Calculated properties

1. PaGeO4 (I41/amd): r2SCAN crystallographic density D_x 7.29 g cm⁻³